Crystal & Space group & Method & Result \\
\hline
HoCoSn & Pnma & DFT (r2SCAN) & absolute local spin moment on Co with SOC included and 4f moments omitted 1.60 μB \\
Tl$_4$Ho$_3$PuS$_8$ & R-3m & r2SCAN+rVV10 & absolute local spin moment on Pu with SOC included and 4f moments omitted 4.52 μB \\
Rb$_2$Ho$_2$PaSe$_6$ & C2/m & r2SCAN+rVV10 & absolute local spin moment on Pa with SOC included and 4f moments omitted 0.88 μB; net spin magnetic moment with spin-orbit coupling, excluding 4f moments 0.89 μB per formula unit \\
RbNdMnTe$_3$ & Cmcm & r2SCAN+rVV10 & absolute local spin moment on Mn with SOC included and 4f moments omitted 4.28 μB \\
Sm$_8$CrTe$_{13}$Cl & Cmc2$_1$ & r2SCAN+rVV10 & absolute local spin moment on Cr with SOC included and 4f moments omitted 3.11 μB; net spin magnetic moment with spin-orbit coupling, excluding 4f moments 3.00 μB per formula unit \\
double perovskite Sm$_2$MgIrO$_6$ & - & DFT (r2SCAN) & absolute local spin moment on Ir with SOC included and 4f moments omitted 0.28 μB \\
Tb$_2$NpN$_4$ & Pbam & DFT (r2SCAN) & absolute local spin moment on Np with SOC included and 4f moments omitted 0.96 μB \\
NaPr2OsO6 & P21/c & DFT (r2SCAN) & absolute local spin moment on Os with SOC included and 4f moments omitted 1.34 μB \\
K3Pm3NpS8 & R-3m & r2SCAN+rVV10 & absolute local spin moment on Np with SOC included and 4f moments omitted 2.81 μB \\
PrCm5N6 & C2/m & DFT (r2SCAN) & sizes of spin moments without 4f moments (with spin-orbit coupling, Cm) 6.23 μB; absolute local spin moment on N with SOC included and 4f moments omitted 0.16 μB; net spin magnetic moment with spin-orbit coupling, excluding 4f moments 33.95 μB per formula unit \\
Rb$_2$Er$_2$PaS$_6$ & C2/m & r2SCAN+rVV10 & absolute local spin moment on Pa with SOC included and 4f moments omitted 0.88 μB; net spin magnetic moment with spin-orbit coupling, excluding 4f moments 0.95 μB per formula unit \\
Tb$_2$Co(SO$_4$)$_2$(TeO$_3$)$_2$ & P-1 & r2SCAN+U & absolute local spin moment on Co with SOC included and 4f moments omitted 2.63 μB; net spin magnetic moment with spin-orbit coupling, excluding 4f moments 3.00 μB per formula unit \\
Ba$_2$NdWO$_6$ & C2/m & r2SCAN+U & absolute local spin moment on W with SOC included and 4f moments omitted 0.40 μB \\
Ca$_2$ErUO$_6$ & R3 & r2SCAN+U & absolute local spin moment on U with SOC included and 4f moments omitted 0.89 μB; net spin magnetic moment with spin-orbit coupling, excluding 4f moments 0.95 μB per formula unit \\
NaNdFeWO$_6$ & P2$_1$ & r2SCAN+U & absolute local spin moment on Fe with SOC included and 4f moments omitted 3.45 μB \\
K$_4$Pr$_3$NpS$_8$ & R-3m & r2SCAN+rVV10 & absolute local spin moment on Np with SOC included and 4f moments omitted 3.54 μB; net spin magnetic moment with spin-orbit coupling, excluding 4f moments 3.87 μB per formula unit \\
NdCrTeO$_6$ & P-31c & r2SCAN+U & absolute local spin moment on Cr with SOC included and 4f moments omitted 2.43 μB \\
Nd$_3$Mn$_4$Sn$_4$ & Immm & DFT (r2SCAN) & absolute local spin moment on Mn with SOC included and 4f moments omitted 4.00 μB \\
Dy$_2$NpN$_4$ & Pbam & DFT (r2SCAN) & absolute local spin moment on Np with SOC included and 4f moments omitted 0.96 μB \\
Pr$_3$Mn$_4$Sn$_4$ & Immm & DFT (r2SCAN) & absolute local spin moment on Mn with SOC included and 4f moments omitted 4.02 μB \\
Sm$_3$IrO$_7$ & Pm & DFT (r2SCAN) & absolute local spin moment on Ir with SOC included and 4f moments omitted 0.70 μB; net spin magnetic moment with spin-orbit coupling, excluding 4f moments 0.07 μB per formula unit \\
Pr$_3$IrO$_7$ & Cmcm & DFT (r2SCAN) & absolute local spin moment on Ir with SOC included and 4f moments omitted 0.75 μB \\
Tm$_2$Cu(SO$_4$)$_2$(TeO$_3$)$_2$ & P-1 & DFT (r2SCAN) & absolute local spin moment on Cu with SOC included and 4f moments omitted 0.68 μB \\
Rb2SmPuTe4 & P2/m & r2SCAN+rVV10 & absolute local spin moment on Pu with SOC included and 4f moments omitted 4.80 μB \\
Sr$_2$HoOsO$_6$ & C2/m & DFT (r2SCAN) & absolute local spin moment on Os with SOC included and 4f moments omitted 1.33 μB \\
PmPuBr$_5$ & P2$_1$/m & r2SCAN+rVV10 & absolute local spin moment on Pu with SOC included and 4f moments omitted 5.08 μB; net spin magnetic moment with spin-orbit coupling, excluding 4f moments 5.84 μB per formula unit \\
ErU$_2$O$_2$S$_3$ & I4/mmm & DFT (r2SCAN) & absolute local spin moment on U with SOC included and 4f moments omitted 1.92 μB; net spin magnetic moment with spin-orbit coupling, excluding 4f moments 4.58 μB per formula unit \\
Pm$_2$NpN$_4$ & Pbam & DFT (r2SCAN) & absolute local spin moment on Np with SOC included and 4f moments omitted 0.96 μB \\
NdMnSbO & P4/nmm & DFT (r2SCAN) & absolute local spin moment on Mn with SOC included and 4f moments omitted 4.04 μB \\
Pb2DyUS6 & R3 & r2SCAN+rVV10 & absolute local spin moment on U with SOC included and 4f moments omitted 1.13 μB \\
Rb$_4$Sm$_3$NpS$_8$ & R-3m & r2SCAN+rVV10 & absolute local spin moment on Np with SOC included and 4f moments omitted 3.53 μB; net spin magnetic moment with spin-orbit coupling, excluding 4f moments 3.87 μB per formula unit \\
Ba$_3$Er$_2$Cu$_2$PtO$_{10}$ & C2/m & r2SCAN+U & absolute local spin moment on Cu with SOC included and 4f moments omitted 0.67 μB \\